{"formula": "amorphous Si3N4 with 4.3 NH2 and 4.3 NH per nm²", "case": "Cl atom (bonded to Al; accepting 2 H bonds from N) of intact adsorbed AlMe2Cl, coverage 0.86 per nm²", "xc": "PBEsol ΔSCF on r2SCAN+rVV10 geometries", "remark": "its lab check passed, but had no case like this; one small patch, and a learned potential made the glass; the surface is metastable, as it has a lower form", "Cl 2p3/2 binding energy (referenced to the vacuum level of the adsorbate-free surface, calibrated to one measured line) [eV]": 202.76}
{"formula": "α-cristobalite SiO₂(101) surface with a single-silanol density of 4.9 nm⁻²", "case": "reaction O-HfCl3* + H2S → O-HfCl2(SH)* + HCl (co-reactant's ligand exchange; following O-H* + HfCl4 → O-HfCl3* + HCl; the grafted Hf is bonded to one O and one OH of the surface), A = 1.63 nm² per surface cell", "xc": "r2SCAN+rVV10", "remark": "the saddle covers only part of the step; the saddle may be that of another motion", "ZPE correction to the activation barrier, relative to the adsorbed state [eV]": -0.05, "zero-point energy correction to the transition-state energy relative to the separated reactants [eV]": 0.04}
{"formula": "transition state in the aqueous cleavage of the Ge-Si bond of Ge(SiH3)2F-SiH3 (a cluster model of SiGe) by HF2⁻", "case": "3 further explicit waters, etchant at 1 mol/L, direct path with no adduct; at this point: Ge-F forms, Si-F forms, Ge-Si breaks and H transfer", "xc": "B3LYP-D4/C-PCM", "r(Ge–Si_leaving) [Å]": 3.200, "magnitude of the imaginary frequency ν‡ [cm^-1]": 155, "internuclear distance of the nascent Ge–F bond [Å]": 1.903, "∠(incoming group···central atom–leaving group) [deg]": 167}
{"formula": "clean (100) surface of TiN", "case": "reaction MoO2Br2 → MoO2Br* + Br*, A = 1.16 nm² per cell", "xc": "r2SCAN+rVV10", "dTS(Mo–Br) of the bond cleaved in the reaction [Å]": 4.06, "TS imaginary frequency (lower bound) [cm^-1]": 35, "zero-point energy correction to the transition-state energy relative to the separated reactants [eV]": 0.02}
{"formula": "the gas-phase dissociative ionization e⁻ + ZrCl(OH)3 → ZrCl(OH)2⁺ + OH + 2 e⁻", "xc": "CCSD(T)//ωB97X-D3(BJ)", "remark": "not checked against measurements", "thermochemical onset at 0 K [eV]": 12.35}
{"formula": "rock-salt MgO with 2 Be for Mg in 16 formula units", "case": "one quasi-random cell, (001) film clamped to the lattice of NbN, space group P1", "xc": "r2SCAN+rVV10", "remark": "not checked against measurements", "ECN of Mg": 5.4, "maximum displacement of magnesium atoms from their ideal sites [Å]": 0.23, "maximum displacement of oxygen atoms from their ideal sites [Å]": 0.31}
{"formula": "amorphous-state AlF₃", "case": "reaction Al* + F* + C2H6(g) → Al(C2H5)* + HF(g) at a top Al atom (originally bonded to 5 F), surface area of 1.39 nm² per cell", "xc": "r2SCAN+rVV10", "remark": "not checked against measurements; one site of one small amorphous model", "reaction energy of ligand uptake [eV]": 2.01}
{"formula": "In-Ga-Zn oxide (amorphous, 5:1:6 metal atomic ratio)", "case": "O atom (bonded to 3 In and 1 Zn; 3.18 Å from the defect) at an O vacancy (charge +2; the missing O was bonded to 1 In and 3 Zn; nearest metals Zn at 2.0 Å, In at 2.3 Å, Zn at 2.4 Å, Zn at 2.5 Å and In at 3.6 Å)", "xc": "LAK on r2SCAN geometries", "remark": "such values missed their lab check; a learned potential made the glass", "nuclear quadrupole coupling constant C_Q of ¹⁷O [MHz]": 2.59}
{"formula": "clean W(110) surface", "case": "reaction HfCl4 → HfCl3* + Cl* at a full inhibitor layer of HCOOH (bound by HCOOH → CHO2* + ½ H2; 7.4 per nm²), at a gas pressure of 10 Pa, in a 1.48 nm² simulation cell", "xc": "transition-state theory on optB88-vdW//r2SCAN+rVV10", "remark": "not checked against measurements; the inhibitors move aside, over an unknown barrier; the product can fall back, so it assumes a further step that takes 1 s; with estimated vibrations", "common logarithm of the net per-site reaction rate in s⁻¹ at 150 °C, competition from other reactions ignored": -7.0, "common logarithm of the net per-site reaction rate in s⁻¹ at 250 °C, competition from other reactions ignored": -5.7, "common logarithm of the net per-site reaction rate in s⁻¹ at 350 °C, competition from other reactions ignored": -6.5}
{"formula": "OsAl", "sg": "Pm-3m", "case": "Al on Os's site", "xc": "PBEsol + dilute-defect thermodynamics with r2SCAN vibrations", "remark": "not checked against measurements; uses lower magnetic states in which it wasn't relaxed", "log10 of the equilibrium defect site fraction (per lattice site) at 400 °C, on-stoichiometry": -7.2, "base-10 logarithm of the equilibrium number of defects per lattice site at 400 °C in off-stoichiometric material with 0.2 at.% excess aluminum": -2.7, "base-10 logarithm of the equilibrium number of defects per lattice site at 400 °C in off-stoichiometric material with 0.2 at.% excess osmium": -11.8}
{"formula": "gas-phase reaction RuF4 → RuF3 + F", "xc": "a collision-limit estimate on PBE0-D3(BJ)", "remark": "not checked against measurements", "log10 of an upper bound on the high-pressure rate constant in s⁻¹ at 200 °C": -20.3, "log10 of an upper bound on the high-pressure rate constant in s⁻¹ at 300 °C": -13.7, "log10 of an upper bound on the high-pressure rate constant in s⁻¹ at 400 °C": -9.1}
{"formula": "Ti₂AlC", "sg": "P6₃/mmc", "case": "O at a vacancy trap on the Al sublattice, O adjacent to 3 Ti, relative to the defect-free crystal and gas-phase O₂, pure Al as reservoir for the removed Al", "xc": "RPBE on rescaled r2SCAN geometries", "remark": "not checked against measurements", "solution energy without ZPE correction [eV]": -1.11, "impurity solution energy after r2SCAN zero-point correction [eV]": -1.08}
{"formula": "gaseous WSF2", "case": "name: difluorosulfidotungsten", "xc": "binary-encounter-Bethe (BEB) theory on Hartree-Fock orbitals with an ωB97M-V threshold", "remark": "not checked against measurements; Hartree-Fock's electronic state may differ from DFT's", "electron-impact ionisation rate coefficient for Maxwellian electrons at kT = 2 eV [m³/s]": 3.4e-16, "electron-impact ionisation rate coefficient for Maxwellian electrons at kT = 3 eV [m³/s]": 2.4e-15, "electron-impact ionisation rate coefficient for Maxwellian electrons at kT = 5 eV [m³/s]": 1.4e-14, "electron-impact ionisation rate coefficient for Maxwellian electrons at kT = 10 eV [m³/s]": 6.9e-14}
{"formula": "bare Ru(0001) versus methylated amorphous SiO₂ (a model of SiOCH), with 2.8 Si-CH₃ and 1.4 OH per nm²", "case": "initial uptake of dicarbonyl(cyclopentadienyl)cobalt with no inhibitor, 10 Pa precursor partial pressure", "xc": "transition-state theory on optB88-vdW//r2SCAN+rVV10 (no better than guessing on published processes)", "remark": "r2SCAN+rVV10 missed its lab check on sticking probabilities; first steps on ideal surfaces, not a film's selectivity; one patch of a glass that a learned potential made; the slab may have a lower form; this approach missed its lab check on selectivity; uptake on Ru(0001) may be too high", "log10 of the uptake selectivity for Ru(0001) over SiOCH (ratio of rates) at 150 °C": 15.0, "log10 of the uptake selectivity for Ru(0001) over SiOCH (ratio of rates) at 250 °C": 12.6, "log10 of the uptake selectivity for Ru(0001) over SiOCH (ratio of rates) at 350 °C": 11.3}
{"formula": "SiOCN (amorphous, 11 at% H, model formula Si₄₀O₄₀N₁₈C₁₀H₁₄)", "case": "reaction Si-C + H2 → Si-H + H-C of one molecule with one Si-C bond, at one 1.83 Å bond picked as typical, with the attacked Si bonded to 1 O, 1 N and 2 C, and the leaving C to 4 Si at angles of 105°, 107° and 117° to the bond, in the product", "xc": "r2SCAN+rVV10", "remark": "the glass is a bond-switching model", "Bader charge on Si at the site of attack [e]": 2.93, "net Bader charge on the departing C [e]": -2.17, "net Bader charge on the reacting molecule's attacking H [e]": -0.66, "atoms-in-molecules (AIM) net charge of the transferred hydrogen [e]": 0.04}
{"formula": "the reaction Si3H8* → SiH3SiH2* + SiH3* on Si-terminated Mo5Si3(110)", "xc": "harmonic transition-state theory on RPBE//rev-vdW-DF2", "remark": "it probably has a faster way to split; only an estimate, as no saddle converged; a reactant or product has no intact minimum", "lg(k_rev/s⁻¹) at 300 °C, site-normalised, unit coverages": -6.9}